Calculated properties

| Formula | System | Theory | Shortest B-Si distance from the solute [Å] | Shortest B-Mo distance from the solute [Å] | Bader charge of the B solute [e] | Boron solute atomic volume from Voronoi analysis [Å³] |
|---|---|---|---|---|---|---|
| Si-site B at the symmetric tilt grain boundary with (114) boundary plane and [11̄0] tilt axis in C11b MoSi₂ | ground-state solute position, one solute per 0.81 nm² of boundary | r2SCAN | 2.02 | 2.39 | -1.60 | 11.5 |